{"formula": "β-Si3N4", "sg": "P63/m", "case": "Zr on Si's site, in its lowest form at each charge", "xc": "DFT (r2SCAN)", "remark": "not checked against measurements", "lowest principal value of the elastic dipole (positive if it expands the crystal) (charge 0) [eV]": 14.5, "middle principal value of the elastic dipole (positive if it expands the crystal) (charge 0) [eV]": 21.8, "highest principal value of the elastic dipole (positive if it expands the crystal) (charge 0) [eV]": 25.3}
{"formula": "alpha-quartz GeO2", "sg": "P3121", "case": "B on Ge's site, in its lowest form at each charge", "xc": "hybrid DFT (HSE06)", "remark": "not checked against measurements", "lowest principal value of the elastic dipole (positive if it expands the crystal) (charge -1, Fermi level at the valence band top) [eV]": -7.4, "middle principal value of the elastic dipole (positive if it expands the crystal) (charge -1, Fermi level at the valence band top) [eV]": -5.7, "highest principal value of the elastic dipole (positive if it expands the crystal) (charge -1, Fermi level at the valence band top) [eV]": -2.5}
{"formula": "diamond cubic Si", "sg": "Fd-3m", "case": "Al on Si's site next to interstitial Ni, in its lowest form at each charge", "xc": "hybrid DFT (HSE06)", "lowest principal value of the elastic dipole (positive if it expands the crystal) (charge 0) [eV]": 3.9, "middle principal value of the elastic dipole (positive if it expands the crystal) (charge 0) [eV]": 7.9, "highest principal value of the elastic dipole (positive if it expands the crystal) (charge 0) [eV]": 10.0}
{"formula": "4H-SiC", "sg": "P6_3mc, no. 186", "case": "Ni substitutional on Si, in its lowest form at each charge", "xc": "DFT (r2SCAN)", "remark": "not checked against measurements", "lowest principal value of the elastic dipole (positive if it expands the crystal) (charge 0) [eV]": -3.3, "middle principal value of the elastic dipole (positive if it expands the crystal) (charge 0) [eV]": 5.0, "highest principal value of the elastic dipole (positive if it expands the crystal) (charge 0) [eV]": 5.2}
{"formula": "wurtzite BeO", "sg": "P6_3mc, no. 186", "case": "H interstitial complexed with a F substitutional on O, in its lowest form at each charge", "xc": "DD-r2SCAN", "remark": "the pair may not be bound; not checked against measurements", "lowest principal value of the elastic dipole (positive if it expands the crystal) (charge +2, Fermi level at the valence band top) [eV]": 4.7, "middle principal value of the elastic dipole (positive if it expands the crystal) (charge +2, Fermi level at the valence band top) [eV]": 6.8, "highest principal value of the elastic dipole (positive if it expands the crystal) (charge +2, Fermi level at the valence band top) [eV]": 20.7}
{"formula": "zinc-blende Si0.5Ge0.5", "sg": "F-43m, no. 216", "case": "P substitutional on Si complexed with a P substitutional on Ge, an ordered alloy, in its lowest form at each charge", "xc": "hybrid DFT (HSE06)", "remark": "not checked against measurements", "lowest principal value of the elastic dipole (positive if it expands the crystal) (charge 0) [eV]": -7.2, "middle principal value of the elastic dipole (positive if it expands the crystal) (charge 0) [eV]": -7.2, "highest principal value of the elastic dipole (positive if it expands the crystal) (charge 0) [eV]": 11.7}
{"formula": "L12 Al3Sc", "case": "Co substitutional on Al", "xc": "DFT (r2SCAN)", "remark": "not checked against measurements", "lowest principal value of the elastic dipole (positive if it expands the crystal) [eV]": -3.2, "middle principal value of the elastic dipole (positive if it expands the crystal) [eV]": -3.2, "highest principal value of the elastic dipole (positive if it expands the crystal) [eV]": -2.6}
{"formula": "m-ZrO2", "case": "Cd substitutional on Zr, in its lowest form at each charge", "xc": "DFT (r2SCAN)", "remark": "not checked against measurements", "lowest principal value of the elastic dipole (positive if it expands the crystal) (charge -2, Fermi level at the valence band top) [eV]": 4.9, "middle principal value of the elastic dipole (positive if it expands the crystal) (charge -2, Fermi level at the valence band top) [eV]": 8.1, "highest principal value of the elastic dipole (positive if it expands the crystal) (charge -2, Fermi level at the valence band top) [eV]": 15.0}
{"formula": "cubic Sc2O3", "sg": "Ia-3, no. 206", "case": "O vacancy complexed with a F substitutional on O, in its lowest form at each charge", "xc": "hybrid DFT (HSE06)", "remark": "not checked against measurements", "lowest principal value of the elastic dipole (positive if it expands the crystal) (charge -1, Fermi level at the valence band top) [eV]": 4.3, "middle principal value of the elastic dipole (positive if it expands the crystal) (charge -1, Fermi level at the valence band top) [eV]": 6.7, "highest principal value of the elastic dipole (positive if it expands the crystal) (charge -1, Fermi level at the valence band top) [eV]": 9.5}
{"formula": "InGaZnO4", "sg": "P2/m, no. 10", "case": "N substitutional on O complexed with an Al substitutional on Zn, with its cations ordered, in its lowest form at each charge", "xc": "DFT (r2SCAN)", "remark": "not checked against measurements", "lowest principal value of the elastic dipole (positive if it expands the crystal) (charge 0) [eV]": -6.2, "middle principal value of the elastic dipole (positive if it expands the crystal) (charge 0) [eV]": -5.6, "highest principal value of the elastic dipole (positive if it expands the crystal) (charge 0) [eV]": -2.4}
{"formula": "AlN", "case": "N vacancy complexed with a Ge substitutional on Al, in its lowest form at each charge", "xc": "DFT (r2SCAN)", "remark": "not checked against measurements", "lowest principal value of the elastic dipole (positive if it expands the crystal) (charge +1, Fermi level at the valence band top) [eV]": -4.7, "middle principal value of the elastic dipole (positive if it expands the crystal) (charge +1, Fermi level at the valence band top) [eV]": 0.8, "highest principal value of the elastic dipole (positive if it expands the crystal) (charge +1, Fermi level at the valence band top) [eV]": 7.7}
{"formula": "bixbyite In2O3", "sg": "Ia-3", "case": "Se on O's site, in its lowest form at each charge", "xc": "DD-r2SCAN", "remark": "not checked against measurements", "lowest principal value of the elastic dipole (positive if it expands the crystal) (charge +2, Fermi level at the valence band top) [eV]": 14.1, "middle principal value of the elastic dipole (positive if it expands the crystal) (charge +2, Fermi level at the valence band top) [eV]": 19.0, "highest principal value of the elastic dipole (positive if it expands the crystal) (charge +2, Fermi level at the valence band top) [eV]": 28.6}
{"formula": "HfSiO4", "sg": "I41/amd", "case": "vacancy of Hf, in its lowest form at each charge", "xc": "hybrid DFT (HSE06)", "remark": "not checked against measurements", "lowest principal value of the elastic dipole (positive if it expands the crystal) (charge 0) [eV]": -1.0, "middle principal value of the elastic dipole (positive if it expands the crystal) (charge 0) [eV]": 9.4, "highest principal value of the elastic dipole (positive if it expands the crystal) (charge 0) [eV]": 11.0}
{"formula": "C54-TiSi2", "case": "Zn substitutional on Ti", "xc": "RPBE", "remark": "not checked against measurements", "lowest principal value of the elastic dipole (positive if it expands the crystal) [eV]": -0.9, "middle principal value of the elastic dipole (positive if it expands the crystal) [eV]": 3.2, "highest principal value of the elastic dipole (positive if it expands the crystal) [eV]": 4.8}
{"formula": "ZnO", "case": "Ag interstitial, in the lowest form on its migration path", "xc": "hybrid DFT (HSE06)", "remark": "a rival form or path lies close; not checked against measurements", "lowest principal value of the elastic dipole (positive if it expands the crystal) (charge +1, Fermi level at the valence band top) [eV]": 16.6, "middle principal value of the elastic dipole (positive if it expands the crystal) (charge +1, Fermi level at the valence band top) [eV]": 16.8, "highest principal value of the elastic dipole (positive if it expands the crystal) (charge +1, Fermi level at the valence band top) [eV]": 18.3}
{"formula": "HfZrO4", "sg": "Pc", "case": "Mg on Hf's site next to interstitial H, an ordered alloy, in its lowest form at each charge", "xc": "DFT (r2SCAN)", "remark": "not checked against measurements", "lowest principal value of the elastic dipole (positive if it expands the crystal) (charge -1, Fermi level at the valence band top) [eV]": 0.0, "middle principal value of the elastic dipole (positive if it expands the crystal) (charge -1, Fermi level at the valence band top) [eV]": 2.4, "highest principal value of the elastic dipole (positive if it expands the crystal) (charge -1, Fermi level at the valence band top) [eV]": 5.3}
{"formula": "m-HfO2", "case": "Be interstitial, in the lowest form on its migration path", "xc": "DFT (r2SCAN)", "remark": "a rival form or path lies close; not checked against measurements", "lowest principal value of the elastic dipole (positive if it expands the crystal) (charge +2, Fermi level at the valence band top) [eV]": -3.7, "middle principal value of the elastic dipole (positive if it expands the crystal) (charge +2, Fermi level at the valence band top) [eV]": 2.9, "highest principal value of the elastic dipole (positive if it expands the crystal) (charge +2, Fermi level at the valence band top) [eV]": 13.7}
{"formula": "hexagonal La2O3", "sg": "P-3m1", "case": "Cu on La's site, in its lowest form at each charge", "xc": "DFT (r2SCAN)", "remark": "not checked against measurements", "lowest principal value of the elastic dipole (positive if it expands the crystal) (charge 0) [eV]": -8.4, "middle principal value of the elastic dipole (positive if it expands the crystal) (charge 0) [eV]": -2.0, "highest principal value of the elastic dipole (positive if it expands the crystal) (charge 0) [eV]": 2.2}
{"formula": "β-Ga2O3", "case": "Cl substitutional on O, in its lowest form at each charge", "xc": "hybrid DFT (HSE06)", "remark": "not checked against measurements", "lowest principal value of the elastic dipole (positive if it expands the crystal) (charge +1, Fermi level at the valence band top) [eV]": 8.4, "middle principal value of the elastic dipole (positive if it expands the crystal) (charge +1, Fermi level at the valence band top) [eV]": 10.9, "highest principal value of the elastic dipole (positive if it expands the crystal) (charge +1, Fermi level at the valence band top) [eV]": 14.9}
{"formula": "α-Al2O3", "case": "Fe substitutional on Al, in its lowest form at each charge", "xc": "DFT (r2SCAN)", "remark": "the supercell may bias an open shell's anisotropy; not checked against measurements", "lowest principal value of the elastic dipole (positive if it expands the crystal) (charge 0) [eV]": 6.0, "middle principal value of the elastic dipole (positive if it expands the crystal) (charge 0) [eV]": 7.2, "highest principal value of the elastic dipole (positive if it expands the crystal) (charge 0) [eV]": 7.2}
{"formula": "Ru", "case": "Pd-vacancy complex, in the lowest form on its migration path", "xc": "RPBE", "remark": "a rival form or path lies close; the same calculation in PBEsol missed its lab check", "lowest principal value of the elastic dipole (positive if it expands the crystal) [eV]": -5.3, "middle principal value of the elastic dipole (positive if it expands the crystal) [eV]": -4.9, "highest principal value of the elastic dipole (positive if it expands the crystal) [eV]": -3.7}
{"formula": "C", "sg": "Fd-3m, no. 227", "case": "nitrogen-vacancy (NV) center, in its lowest form at each charge", "xc": "DFT (r2SCAN)", "lowest principal value of the elastic dipole (positive if it expands the crystal) (charge -1, Fermi level at the valence band top) [eV]": -4.1, "middle principal value of the elastic dipole (positive if it expands the crystal) (charge -1, Fermi level at the valence band top) [eV]": -4.1, "highest principal value of the elastic dipole (positive if it expands the crystal) (charge -1, Fermi level at the valence band top) [eV]": 7.9}
{"formula": "InP", "case": "H interstitial complexed with a H interstitial, in its lowest form at each charge", "xc": "hybrid DFT (HSE06)", "lowest principal value of the elastic dipole (positive if it expands the crystal) (charge 0) [eV]": 1.8, "middle principal value of the elastic dipole (positive if it expands the crystal) (charge 0) [eV]": 2.7, "highest principal value of the elastic dipole (positive if it expands the crystal) (charge 0) [eV]": 2.7}
{"formula": "CuAu-I ordered In0.5Ga0.5As", "sg": "P-4m2, no. 115", "case": "In vacancy, an ordered alloy, in its lowest form at each charge", "xc": "hybrid DFT (HSE06)", "remark": "not checked against measurements", "lowest principal value of the elastic dipole (positive if it expands the crystal) (charge -1, Fermi level at the valence band top) [eV]": -14.2, "middle principal value of the elastic dipole (positive if it expands the crystal) (charge -1, Fermi level at the valence band top) [eV]": -14.2, "highest principal value of the elastic dipole (positive if it expands the crystal) (charge -1, Fermi level at the valence band top) [eV]": -3.0}
{"formula": "cubic Y2O3", "case": "Al interstitial, in the lowest form on its migration path", "xc": "hybrid DFT (HSE06)", "remark": "not checked against measurements", "lowest principal value of the elastic dipole (positive if it expands the crystal) (charge +3, Fermi level at the valence band top) [eV]": 13.8, "middle principal value of the elastic dipole (positive if it expands the crystal) (charge +3, Fermi level at the valence band top) [eV]": 14.9, "highest principal value of the elastic dipole (positive if it expands the crystal) (charge +3, Fermi level at the valence band top) [eV]": 17.9}
{"formula": "wurtzite GaN", "sg": "P63mc", "case": "Pd on Ga's site, in its lowest form at each charge", "xc": "DFT (r2SCAN)", "remark": "not checked against measurements", "lowest principal value of the elastic dipole (positive if it expands the crystal) (charge 0) [eV]": 6.6, "middle principal value of the elastic dipole (positive if it expands the crystal) (charge 0) [eV]": 6.6, "highest principal value of the elastic dipole (positive if it expands the crystal) (charge 0) [eV]": 7.0}
{"formula": "Al", "case": "Al vacancy complexed with vanadium on a lattice site, in the lowest form on its migration path", "xc": "DFT (PBEsol)", "remark": "this method missed its lab check", "lowest principal value of the elastic dipole (positive if it expands the crystal) [eV]": -6.9, "middle principal value of the elastic dipole (positive if it expands the crystal) [eV]": -5.9, "highest principal value of the elastic dipole (positive if it expands the crystal) [eV]": -5.9}
{"formula": "CaF2-type CoSi2", "case": "Si vacancy complexed with a P substitutional on Si, in the lowest form on its migration path", "xc": "DFT (PBEsol)", "remark": "not checked against measurements", "lowest principal value of the elastic dipole (positive if it expands the crystal) [eV]": -8.8, "middle principal value of the elastic dipole (positive if it expands the crystal) [eV]": -8.0, "highest principal value of the elastic dipole (positive if it expands the crystal) [eV]": -7.4}
{"formula": "cassiterite (SnO2)", "case": "F substitutional on O complexed with an Al substitutional on Sn, in its lowest form at each charge", "xc": "HSEsol", "remark": "the supercell may bias an open shell's anisotropy; not checked against measurements", "lowest principal value of the elastic dipole (positive if it expands the crystal) (charge +1, Fermi level at the valence band top) [eV]": -16.8, "middle principal value of the elastic dipole (positive if it expands the crystal) (charge +1, Fermi level at the valence band top) [eV]": -11.0, "highest principal value of the elastic dipole (positive if it expands the crystal) (charge +1, Fermi level at the valence band top) [eV]": 1.5}